Sn2HgBeAs4 [I-42m] by HSE -> calculated smallest direct gap 0.443 eV, hole mass (harmonic mean over directions) 0.094 m_e
GeF4 [I-43m], at a pressure of 2 GPa by rVV10 (remark: without LO-TO splitting) -> top optical phonon 707 cm-1
SiCl3 [R-3], at a pressure of 6 GPa by rVV10 (remark: without LO-TO splitting) -> top optical phonon 631 cm-1
Rh5Sn3 [Cmmm] by r²SCAN+SOC -> volume 16 Å³/atom